First-principles data

Q: What does PBEsol give for In5PAs2Sb2 (Cm) ((010) plane strained biaxially by -3.6%)?
A: The average in-plane normal stress (+ tensile, − compressive) is -3.592 GPa.